Calculated properties

## ZB gallium arsenide
DFT-PBEsol results
lattice constant a: 5.690 Å
density: 5.215 g/cm³
mean distance to the nearest neighbour: 2.464 Å
shortest distance from As to its first shell of neighbours: 2.464 Å
longest distance from As to its first shell of neighbours: 2.464 Å
experimental value: a = 5.65 Å (unstrained), density 5.32 g/cm³ (cubic, 298 K)

## rhombohedral aluminum carbide
DFT-PBEsol results
lattice constant a: 3.339 Å
lattice constant c: 24.99 Å
density: 2.973 g/cm³
mean distance to the nearest neighbour: 1.966 Å
shortest distance from C to its first shell of neighbours: 1.920 Å
longest distance from C to its first shell of neighbours: 2.170 Å
experimental value: a = 3.339, c = 24.996 Å (D71), density 2.95 g/cm³ (hexagonal, 298 K)

## AlB2-type hafnium diboride (P6/mmm, hexagonal)
DFT-PBEsol results
lattice constant a: 3.128 Å
lattice constant c: 3.445 Å
density: 11.38 g/cm³
mean distance to the nearest neighbour: 2.036 Å
shortest distance from Hf to its first shell of neighbours: 2.496 Å
longest distance from Hf to its first shell of neighbours: 2.496 Å
experimental value: a = 3.141, c = 3.47 Å (ZrB2 type, hexagonal, X-ray diffraction), density 11.01 g/cm³

## CsCl-type rhodium aluminide
DFT-PBEsol results
lattice constant a: 2.973 Å
density: 8.211 g/cm³
mean distance to the nearest neighbour: 2.574 Å
experimental value: a = 2.986 Å (CsCl type), density 8.1 g/cm³ (X-ray)